First-principles data

Lu4PAsBiSb (P2/m) by MACE-MPA-0 (machine-learned potential) -> mean atomic volume 25.3 Å³/atom
ordered MgSe0.2Te0.8 (I-4m2, #119), (001)-plane biaxial strain: -3% by PBEsol+D3 -> mean atomic volume 31.0 Å³/atom
ordered Mg0.5Hg0.5S (Cm, #8) by HSE06 -> mean atomic volume 22.2 Å³/atom
VMoSb4 (Cm, #8) by r2SCAN+SOC -> mean atomic volume 21.2 Å³/atom
CuInGeS4 (I-4, #82) by PET-OMAD-S+D3(BJ) (machine-learned potential) -> mean atomic volume 20.7 Å³/atom
Ti3IrAgIn3 (P-6, #174) by LDA -> mean atomic volume 17.5 Å³/atom
ordered Mg0.75Zn0.25Te (P-43m, #215), (111)-plane biaxial strain: +4.5% by r2SCAN+D3(BJ)-ATM -> mean atomic volume 33.8 Å³/atom
Ru3Rh2Al5 (P2/m, #10) by AM05 -> mean atomic volume 13.1 Å³/atom